WReSe<sub>4</sub> [P-6m2]; r2SCAN; electronic DOS in a window of about ±0.2 eV centered on the Fermi energy: 0.553 states/eV per atom